- Zr3VN2 (Amm2): HSE06 N(E) within ~0.2 eV of E_F 0.384 states/eV per atom
- Sc3HfSn2C2 (P3m1): LAK N(E) within ~0.2 eV of E_F 0.321 states/eV per atom
- ScTiCu4In2 (P4/mmm): AM05 N(E) within ~0.2 eV of E_F 0.312 states/eV per atom
- D022 TaPt3 (I4/mmm), in the unit cell of VPt3: SCAN+rVV10 N(E) within ~0.2 eV of E_F 0.347 states/eV per atom, mean Fermi speed 6.107 10⁵ m/s
- LuNi4Sn (F-43m): r2SCAN+rVV10 N(E) within ~0.2 eV of E_F 0.791 states/eV per atom
- MgGa2 (R32): HSE06 N(E) within ~0.2 eV of E_F 0.347 states/eV per atom
- CaAuHg3 (I4mm), in the unit cell of CaAuZn3: r2SCAN N(E) within ~0.2 eV of E_F 0.383 states/eV per atom
- VPt3 (Pm-3m), +1% uniaxial strain along [111]: MN15-L N(E) within ~0.2 eV of E_F 1.018 states/eV per atom, spin polarization P close to the Fermi level 68.13 %, highest spin moment of any atom 2.054 Bohr magnetons; vs experiment: unstrained VPt3 (phase not stated): ordered moment = 1 μB (for V, 1.7 K, atomically ordered)
- Ni5AuSn2 (Amm2): rSCAN N(E) within ~0.2 eV of E_F 0.577 states/eV per atom
- Mn2CoB2 (Cmmm): optB88-vdW N(E) within ~0.2 eV of E_F 0.703 states/eV per atom, spin polarization P close to the Fermi level -30.95 %, highest spin moment of any atom 2.160 Bohr magnetons
- TaMoW6 (P4/mmm): HSE06 (remark: doubtful: the k-mesh, or the interpolation on it, may be too coarse) N(E) within ~0.2 eV of E_F 0.302 states/eV per atom
- TaNbWCu (P4mm): PBEsol N(E) within ~0.2 eV of E_F 0.872 states/eV per atom, mean Fermi speed 3.202 10⁵ m/s, G_Hill 70.36 GPa, VRH-averaged elastic modulus E 190.5 GPa, stiffness matrix element C11 319.1 GPa, stiffness matrix element C12 196.8 GPa